Simulation summary

one adsorbed Ir atom at a B-type step (triangular microfacet) of Ir(111) with an alternating Ir–Mn step edge by DFT (PBEsol) (remark: the adatom is metastable, as it's lower once it enters or rearranges the surface; the added element's arrangement is assumed) → minimum Ir distance at the step's foot 2.51 Å, Bader atomic charge at the step foot -0.19 e, magnitude of the Hirshfeld spin moment at the step's foot 0.11 Bohr magnetons